First-principles data

ScFe2BC in Cmcm, no. 63 was studied in DFT-r2SCAN, where its mean net atomic charge of Sc from Bader analysis equals 1.73 e, its mean net atomic charge of Fe from Bader analysis equals 0.32 e, its mean net atomic charge of B from Bader analysis equals -0.83 e and its mean net atomic charge of C from Bader analysis equals -1.54 e.